DFT results

Within rVV10, CSe2 (Cmce, No. 64) (at 3 gigapascals) is found to have an electron effective mass of 0.68 electron masses.
C10H7F2N3O (P-1) (at 1 GPa) was studied in r2SCAN+D3(BJ) (remark: doubtful), where its electron effective mass equals 8.91 electron masses.
Within r2SCAN+D3(BJ), ordered InOCl0.5Br0.5 (Pmm2, No. 25) is found to have an electron effective mass of 0.31 electron masses.
Within SG4, γ-TeO2 (uniaxial strain ∥ [001]: -1%) is found to have an electron effective mass of 0.60 electron masses.
Within GLLB-SC, Te2SeSO8 (Cm, No. 8) (uniaxial strain ∥ [010]: -0.5%) is found to have an electron effective mass of 0.68 electron masses.
Within HSE06, ZnTiN2 (I-42d, No. 122) is found to have an electron effective mass of 0.66 electron masses.
ScOCl (C2/m, No. 12) was studied in HSE06+D3(BJ), where its electron effective mass equals 2.89 electron masses.
Within rev-vdW-DF2, ScSbTe3 (Cmc21, No. 36) is found to have an electron effective mass of 0.27 electron masses.
ordered MgZnSi0.5Ge0.5O4 (Cm, No. 8) (at 12 gigapascals) was studied in PBEsol, where its electron effective mass equals 0.33 electron masses.
Within r2SCAN, Y3Sc2GaN6 (Pmm2, No. 25) (remark: doubtful) is found to have an electron effective mass of 0.26 electron masses.
Within LDA, SrYF5 (P4/mmm, No. 123) is found to have an electron effective mass of 0.74 electron masses.
ordered Sn0.5Si0.5O2 (P312, No. 149) (P312-ordered, unlike-pair fraction 88%) was studied in r2SCAN, where its electron effective mass equals 0.67 electron masses.
Within PBEsol, LaBiIn2O6 (P-6m2, No. 187) is found to have an electron effective mass of 0.49 electron masses.
C26H10N4Se4 (P-1, No. 2) (constrained to the C26H10N4S4 lattice) was studied in r2SCAN+rVV10 (remark: doubtful), where its electron effective mass equals 1.13 electron masses.
CuAl2PS2 (I-4m2, No. 119) was studied in TASK, where its electron effective mass equals 0.49 electron masses.
Within N12, C4H6N4O3S2 (P-1, No. 2) (at 1 gigapascals) is found to have an electron effective mass of 3.00 electron masses.
TaO2 (I41/a, No. 88) (sheared by +3% between the [110] and [001] axes) was studied in HSEsol, where its electron effective mass equals 1.10 electron masses.
guanajuatite (Bi2Se3) was studied in PBEsol, where its electron effective mass equals 0.19 electron masses. In the lab, Bi2Se3 (trigonal, R-3m) shows an electron mass of 0.15 m_e (density-of-states).
R-Nb2O5 (C2/m) (+2.4% uniaxial strain along [001]) was studied in vdW-DF3-opt1, where its electron effective mass equals 0.73 electron masses. When unstrained Nb2O5 (phase not stated) is measured, the electron mass is 3 m_e (density-of-states).
Within HSE06+D3(BJ), C7H8N4Se (P21, No. 4) (remark: doubtful) is found to have an electron effective mass of 5.47 electron masses.
C6H5NO3 (P21/m, No. 11) (at 1 gigapascals) was studied in rVV10, where its electron effective mass equals 2.10 electron masses.
wurtzite GaAs (P63mc) (-3% biaxial strain in the (11-20) plane) was studied in r2SCAN, where its electron effective mass equals 0.15 electron masses. In experiments on unstrained GaAs (zincblende, F-43m), the electron mass is 0.068 m_e.
Rb2MoOCl5 (I4mm, No. 107) (biaxially strained by +2% in the (110) plane, cell otherwise fixed) was studied in r2SCAN (remark: doubtful), where its electron effective mass equals 2.16 electron masses.
Within PBEsol, CsK2OCl (P4/mbm, No. 127) is found to have an electron effective mass of 0.38 electron masses.